## B$_{2}$PAs in P$\bar{4}$m2, no. 115, neutral P$_{\mathrm{i}}$, 32-atom supercell
r2SCAN meta-GGA results
displacement d$_{max}$ of the most displaced host atom: 0.976 Å

## ZrMo$_{2}$ in I4$_{1}$/amd, no. 141, Sc$_{\mathrm{Zr}}$, doped with 25% scandium and biaxially strained by -0.8% in the (001) plane
DFT (PBEsol) results
remark: doubtful: differences from other cells or methods may come from unequal k-meshes, smearings or other settings
length of lattice vector c: 7.597 Å
average distance from the dopant site to its 16 nearest neighbors: 3.148 Å
relative variation of the volume per atom: -0.263 %

## ordered Sr$_{2}$Mg$_{0.5}$Zn$_{0.5}$B$_{2}$O$_{6}$ in C2/m, no. 12
DFT (PBE) results
polycrystalline transverse sound velocity: 3.294 km/s
Debye temperature (elastic): 480.6 K

## CdHg2ZnS4 in Cm
DFT (PBE) results
directionally averaged hole effective mass (harmonic mean): 0.131 mₑ
Voigt–Reuss–Hill shear modulus: 19.12 GPa
E$_{Hill}$: 51.39 GPa

## cubic GaN, (110) surface, 8.0-Å-thick slab
DFT (PBE) results
EA: 4.1 eV
expt.: GaN (P63mc): electron affinity 4 eV

## ordered W$_{0.5}$Mo$_{0.5}$Si$_{2}$, (100) thin film, approximately 8 Å in thickness, {001}-oriented in the parent tetragonal frame, aluminum in place of the outermost silicon
DFT (PBE) results
work function φ: 3.3 eV

## orthorhombic NiGe in Pnma, no. 62, (010) surface, 6.9-Å-thick slab
DFT (PBEsol) results
D(E) averaged from about 0.2 eV below to about 0.2 eV above E$_{F}$: 0.471 states/eV per atom

## VPtNi in Imm2, no. 44, (010) surface, 7.3-Å-thick slab
DFT (PBE) results
D(E) averaged from about 0.2 eV below to about 0.2 eV above E$_{F}$: 1.325 states/eV per atom